Within PET-OMat-S+D3(BJ) (machine-learned potential), MgZn6S6Se (R3m) is found to have a formation enthalpy of -0.92 eV per atom.
GaFeMo (Imm2) (parallel (FM) spin order) was studied in r2SCAN, where its magnetic moment per atom equals 0.59 μ_B/atom.
Within PET-OMat-S (machine-learned potential), ordered Cd₀.₅Zn₀.₅Te (R3m) ((0001) plane strained biaxially by -2%) is found to have a softest optical mode frequency at q = 0 (negative if unstable) of 33.97 cm^-1.
Ga₂IrHf₅ (I4/mmm) was studied in LDA, where its average DOS within approximately ±0.2 eV of the Fermi level equals 0.803 states/eV per atom.
Within LDA, AlNiFe₂C (P4/mmm) is found to have a softest optical mode frequency at q = 0 (negative if unstable) of 149.2 cm^-1.
Al₂NiIr₂CoHf₂ (P4̄m2) was studied in PBEsol, where its softest optical mode frequency at q = 0 (negative if unstable) equals 88.22 cm^-1.
Au₂RbPSe₄ (I222) (+2.25% biaxial strain in (001), no Poisson relaxation) was studied in PET-MAD-S 1.6 (machine-learned potential), where its E_strain equals 5.147 meV/atom and its mean in-plane stress (negative in compression) equals 1.193 GPa.
Within SevenNet-l3i5 (machine-learned potential), Sn₂Mo₃Cr₃ (R3̄) is found to have a formation enthalpy of 0.09 eV per atom.
Within SG4, Li₂IrCd (I4/mmm) (remark: doubtful) is found to have an average DOS within approximately ±0.2 eV of the Fermi level of 0.386 states/eV per atom and a Fermi-surface average of vF of 5.630 10⁵ m/s.
Within rVV10, C4H3IN2 (Pnma) is found to have a softest optical mode frequency at q = 0 (negative if unstable) of 24.13 cm^-1.
Within PBEsol, V5Al2C3 (R-3m) is found to have an average DOS within approximately ±0.2 eV of the Fermi level of 0.506 states/eV per atom.
AlInCu₂Se₄ (Fmm2) was studied in r2SCAN, where its cell length a equals 8.052 Å, its lattice parameter b equals 8.053 Å, its cell length c equals 11.35 Å, its D_calc equals 5.278 g/cc and its avg. NN distance rNN equals 2.438 Å.
Within PBEsol, Pt₆TiLi (P4/mmm) is found to have a formation enthalpy of -0.67 eV per atom.
Within PBEsol, MgCo2Zn3Si2 (P3m1) is found to have a formation enthalpy of -0.29 eV per atom.
Within GW (G₀W₀@r²SCAN), ordered Si₀.₅Ge₀.₅ (P6̄m2) ((101̄0) plane strained biaxially by -1.5%) is found to have a theoretical VBM–CBM gap of 0.85 eV. In experiments on Si0.5Ge0.5 (alloy, amorphous), the optical gap is 1.43 eV (film, hydrogenated a-Si,Ge:H, about 50 at.% Ge, magnetron sputtered, Tauc plot).
Within r2SCAN, NiCs₂F₄ (I4/mmm) is found to have a V/N of 18.4 Å³/atom.